DFT results

formula & system & theory & remark & ¹⁷O quadrupole coupling C_Q (eQV_zz/h) [MHz] \\
\hline
low-density amorphous InGaZnO4 (5.53 g/cm³) & O atom (bonded to 3 In and 1 Ga; 3.39 Å from the defect) at interstitial H (charge -1; as a hydroxyl; nearest metals In at 2.6 Å, In at 2.7 Å, In at 2.9 Å, Ga at 3.1 Å and In at 3.3 Å) & HSE06 on r2SCAN geometries & such values missed their lab check; a learned potential made the glass; metals trap two of the electrons, and in HSE06 such forms are almost never as stable as charge +1 & 3.38 \\